First-principles data

cubic magnesium peroxide by RPBE → formation enthalpy -1.5 eV/atom [measured: formation enthalpy -148.9 kcal/mol (298 K)]
Sr2AlTaO6 [P4/mmm] by revPBE (remark: doubtful) → electron band mass 0.43 m_0
KAlTi2O6 [Pmm2] by SevenNet-0 (machine-learned potential) (remark: doubtful: it relaxed to a cell whose proportions differ from the given one's by over 8%) → lowest zone-centre optic mode frequency (negative when imaginary) 104.2 cm^-1
Cd2 Mg1 S3 [I-4m2, tetragonal], lattice fixed to that of Cd2MgSe3 by GGA-PBE → calculated E_g^dir 1.276 eV
As1 Cl1 Mg2 [P3m1, trigonal], (0001)-plane biaxial strain: +2.4%, cell clamped out of plane by GW (G0W0@LDA) → calculated E_g 2.0 eV
B2 In1 Sb3 [P-6m2, hexagonal] by PBE+D3(BJ) → formation enthalpy 0.6 eV/atom
Ga2 N1 P1 [P-4m2, tetragonal] by MACE-MPA-0 (machine-learned potential) → formation enthalpy -0.2 eV/atom
ZnWO4 (zinc tungstate) [F-43m, cubic] by HSE06@PBE → calculated E_g 6.7 eV